First-principles data

An F atom (bonded to C; one of 2 alike) of intact adsorbed CF2 on Ru(0001) with 1 ML of H in fcc sites (surface concentration Γ = 0.99 nm⁻²) was studied in r2SCAN ΔSCF on r2SCAN+rVV10 geometries (remark: its lab check passed, but had no case like this; at best metastable, as a reacted form is lower; a bond of the surface opens), where its F 1s binding energy (referenced to the Fermi level, calibrated to one measured line) equals 685.75 eV.
An F atom (in F6W; bonded to W, and to 2 Zn of the surface) of reacted WF6 (split into F5W (on O and Zn) and F (on Zn)) on fluorinated wurtzite ZnO(10-10), with 11.9 F per nm² (coverage 0.75 per nm²) was studied in r2SCAN ΔSCF on r2SCAN+rVV10 geometries (remark: its lab check passed, but had no case like this; the surface is metastable, as it has a lower form; other products may be lower), where its F 1s binding energy (referenced to the vacuum level of the adsorbate-free surface, calibrated to one measured line) equals 692.11 eV.
A surface F atom (bonded to 3 Hf; 3.6 Å below the adsorbate-free surface's top heavy atom; one of 2 alike) beside intact adsorbed InMe3 on fluorinated monoclinic HfO2(-111), with 18.3 F per nm² (coverage 0.76 per nm²) was studied in PBEsol ΔSCF on r2SCAN+rVV10 geometries (remark: its lab check passed, but had no case like this; the surface is metastable, as it has a lower form; partly dissociated, with a bond stretched by over 18%; at best metastable, as a reacted form is lower; a bond of the surface opens), where its F 1s binding energy (referenced to the vacuum level of the adsorbate-free surface, calibrated to one measured line) equals 692.61 eV.
An F atom (in F5Mo; bonded to Mo, and to W of the surface; one of 2 alike) of reacted MoF6 (split into F5Mo (on O and W) and F (on W)) on W(110)-(2×1) with 0.5 ML of O in threefold hollow sites (surface concentration Γ = 0.88 nm⁻²) was studied in r2SCAN ΔSCF on r2SCAN+rVV10 geometries (remark: its lab check passed, but had no case like this; other products may be lower), where its F 1s binding energy (referenced to the Fermi level, calibrated to one measured line) equals 684.51 eV.
An F atom (bonded to Al of the surface) of reacted SF4 (split into F3S (on O) and F (on Al)) on bare α-Al2O3(0001) (coverage 0.73 per nm²) was studied in r2SCAN ΔSCF on r2SCAN+rVV10 geometries (remark: its lab check passed, but had no case like this; other products may be lower), where its F 1s binding energy (referenced to the vacuum level of the adsorbate-free surface, calibrated to one measured line) equals 689.49 eV.